Computed values

Within DFT (PBEsol), a (10-10) slab of Zr3MnAl3Si2 in P-62m, no. 189 (5.7 Å film) is found to have a surface energy of 1.85 J/m². Within hybrid DFT (HSE06), a (100) slab of Zr3Ta2C5 in C2/m, no. 12 (4.7 Å film) (remark: doubtful: it includes the strain energy of another functional's geometry) is found to have a surface energy of 4.57 J/m². Within HISS, a (110) slab of cubic NaO3Cl (9.3 Å film) (remark: doubtful: it includes the strain energy of another functional's geometry) is found to have a surface energy of 0.25 J/m². Within DFT (PBEsol), a (10-10) slab of SrMg2Ag2Sn2 in R-3m, no. 166 (6.8 Å film) is found to have a surface energy of 0.99 J/m². A (100) slab of Ti3SnC in P4/mbm, no. 127 (11.8 Å film) was studied in DFT-LDA (remark: doubtful: it includes the strain energy of another functional's geometry), where its surface energy equals 2.33 J/m². Within hybrid DFT (HSE06), the (11-20) surface of KBrF6 in R-3m (11.5 Å film) is found to have a surface energy of 0.04 J/m². Within PET-MAD-S 1.6 (machine-learned potential), a (11-20) slab of Ta2C in P-31m, no. 162 (10.7 Å film) is found to have a surface energy of 3.80 J/m². Within DFT (PBEsol), a (110) slab of Y3PSb2 in I4/mmm, no. 139 (11.9 Å film) is found to have a surface energy of 0.62 J/m². Within DFT-LDA, a (100) slab of Zr2ZnAl in I4/mmm, no. 139 (8.6 Å film) (remark: doubtful: it includes the strain energy of another functional's geometry) is found to have a surface energy of 1.97 J/m². Within HISS+SOC, a (100) slab of Y2Sb in I4/mmm, no. 139 (8.7 Å film) (remark: doubtful: it includes the strain energy of another functional's geometry) is found to have a surface energy of 0.94 J/m². Within DFT (PBEsol), a (110) slab of Sr2HgGe in Fm-3m, no. 225 (5.5 Å film) is found to have a surface energy of 0.61 J/m². Within DFT (r2SCAN), a (010) slab of KGeF2Cl in P21/m, no. 11 (11.7 Å film) is found to have a surface energy of 0.16 J/m².